Simulation summary

- 2H-WSe2 in P63/mmc, +1.6% biaxial strain in the (0001) plane: LDA energy relative to the unstrained cell 7.085 meV/atom, mean in-plane stress, positive in tension 3.736 GPa
- LiVF4 in I41md, +3.6% biaxial strain in the (100) plane, other dimensions held: SevenNet-l3i5 (machine-learned potential) energy relative to the unstrained cell 12.17 meV/atom, mean in-plane stress, positive in tension 4.278 GPa
- Ni$_3$CoSi$_8$ in #123, +2.25% shear strain between [110] and [001]: GFN1-xTB (tight binding) (remark: doubtful: it relaxed to a cell whose proportions differ from the given one's by over 8%) energy relative to the unstrained cell 0.401 meV/atom, shear stress 0.350 GPa
- aluminum(III) oxide (Al$_2$O$_3$) in #160, +1.5% biaxial strain in the (0001) plane, other dimensions held: PBEsol energy relative to the unstrained cell 7.425 meV/atom, mean in-plane stress, positive in tension 8.376 GPa
- PbZnO$_2$ in #99, +0.8% uniaxial strain along [110]: rev-vdW-DF2 energy relative to the unstrained cell 0.534 meV/atom, uniaxial stress, positive in tension 1.345 GPa
- Ge$_2$STe in #6, +1.6% biaxial strain in the (001) plane: PET-OMat-S (machine-learned potential) energy relative to the unstrained cell 2.992 meV/atom, mean in-plane stress, positive in tension 1.069 GPa
- PtZrS$_4$ in #12, -1.6% uniaxial strain along [001]: PET-OMAD-S+D3(BJ) (machine-learned potential) energy relative to the unstrained cell 1.521 meV/atom, uniaxial stress, positive in tension -1.546 GPa
- Co2HfSi2 in I4/mmm, -1.2% biaxial strain in the (001) plane: PBEsol (remark: doubtful) energy relative to the unstrained cell 4.402 meV/atom